First-principles data

Ca2Er3Te6 [C2/m] by r2SCAN -> phonon-limited resistivity at room temperature along the most conductive direction (r2SCAN) 32.96 micro-ohm cm
Ba2MnTeO6 [Fm-3m] by r2SCAN+U -> net magnetization 0.00 μ_B/atom
Sr3Ga2O6 [R-3m] by r2SCAN -> D_calc 4.64 g/cm3, signed distance to the hull of all other phases (positive above) 53 meV atom⁻¹, atomisation energy per atom 5.17 eV/atom
HfS2 [P-3m1] by r2SCAN -> electronic dielectric permittivity εel (r2SCAN meta-GGA) 6.96 [experimental value: electronic permittivity 6.2 (CdI2 type, in the basal plane, 298 K, infrared reflectance)]
V5Ge3(111) slab [I4/mcm] by r2SCAN -> work function Φ 4.32 eV
ScTi3N4(201) slab [Cmmm] by r2SCAN -> surface energy γ 1.46 J/m^2
Pt3ZnB [Cmcm], (130) surface by r2SCAN -> surface energy γ 1.25 J/m^2
In2S5 [C2/m] by r2SCAN+rVV10 -> modulus of rigidity 13 GPa, E 32 GPa
PtInGe [P4/nmm] by Meep, on r2SCAN -> 193 nm extinction ratio as a wire-grid polarizer 20.0 dB, optical transmission through the wire-grid polarizer (WGP) at 193 nm 30 %
Zn2Al2S5 [P21] by AMSET (on r2SCAN's bands) -> electron mobility in the photodiode 160.5 cm²/Vs, hole drift mobility in the photodiode 12.0 cm²/Vs
Pd13Te3 [Fd-3m] by r2SCAN -> energy width of the hyperbolic regime 0.00 eV, C* value in CIELAB colour space 8, CIELAB lightness 78, a* 3, b* component in CIE L*a*b* color space 8, smallest principal value of ħω_p 3.68 eV
1T-TiTe2 [P-3m1] by r2SCAN -> energy width of the hyperbolic regime 0.00 eV, C* value in CIELAB colour space 2, CIELAB lightness 67, a* -1, b* component in CIE L*a*b* color space -2, smallest principal value of ħω_p 2.02 eV